Calculated properties

We ran PBEsol on Sr2NbTiO6 (P4/mmm) and found that its volumetric mass density is 5.511 g/cm^3, its average distance from each atom to its closest neighbor is 2.121 Å, its lattice constant a is 3.961 Å, its c lattice constant is 7.911 Å and its mean bond length between the Nb site and its 6 nearest neighbours is 1.985 Å.